Calculations on As substituting for Se (As_Se) in trigonal Cd₂ZnSeTe₂ (P3m1) (1-in-4 replacement) with PBEsol yield a substitution energy of 1.72 eV. Calculations on N substituting for O (N_O) in cubic barium zinc molybdenum oxide Ba₂ZnMoO₆ (Fm-3m) (1-in-24 replacement) with r²SCAN+D3(BJ) yield a substitution energy of 5.14 eV. With rSCAN, we obtain for Cd substituting for Zn (Cd_Zn) (site 6 of 6) in trigonal Zn₃S₂Se (P3m1) (1-in-18 replacement) (remark: doubtful: it includes the strain energy of another functional's geometry) a substitution energy of 0.57 eV. Calculations on Ga substituting for Al (Ga_Al) in V₂AlC MAX phase (P6₃/mmc) (1-in-8 replacement) with PET-OMAD-S (machine-learned potential) yield a substitution energy of -0.07 eV. With LDA, we obtain for N substituting for O (N_O) (3-fold site) in γ-HMnO₂ (1-in-16 replacement) (remark: doubtful: it includes the strain energy of another functional's geometry) a substitution energy of 2.62 eV. Calculations on In substituting for Sb (In_Sb) (site 1 of 2) in trigonal GeBi₂Sb₂Te₇ (P3m1) (1-in-6 replacement) with SevenNet-l3i5 (machine-learned potential) (remark: doubtful: it includes the strain energy of another functional's geometry) yield a substitution energy of -0.41 eV. With LDA, we obtain for Al substituting for Ge (Al_Ge) (site 1 of 2) in monoclinic GeSi₂N₄ (Pm) (1-in-4 replacement) (remark: doubtful: it includes the strain energy of another functional's geometry) a substitution energy of -1.00 eV. Calculations on Pb substituting for Ga (Pb_Ga) in monoclinic ordered Ga₀.₂₅Al₀.₇₅P₀.₅As₀.₅ (Pm) (1-in-4 replacement) with PBEsol+D3(BJ) (remark: doubtful: it includes the strain energy of another functional's geometry) yield a substitution energy of 1.73 eV.